Calculated properties

cyclo-[C(C(C)(CH₃))CHCHC(CH₃)CHCH] on Ru(0001) | rev-vdW-DF2 | shortest bond from adsorbate C to surface Ru 2.02 Å | longest C-C bond length within the adsorbate 1.51 Å